DFT results

HSE06 predicts that substitutional F on the C site next to substitutional As on the Si site in 4H-SiC (4H polytype, charge +1, spin 1/2, on the hexagonal site of Si and the quasi-cubic site of C, about C1 symmetry, nucleus: F with 2 Si at 1.77 Å, part of the defect, 2.59 Å from the atom with the most spin) (remark: in a test radical the isotropic part was over 25% off the all-electron value) has a principal ¹⁹F hyperfine value (smallest in size) of 353 MHz, a principal ¹⁹F hyperfine value (middle in size) of 365 MHz, a principal ¹⁹F hyperfine value (largest in size) of 474 MHz and a core-polarization part of the isotropic ¹⁹F hyperfine coupling of -19.6 MHz.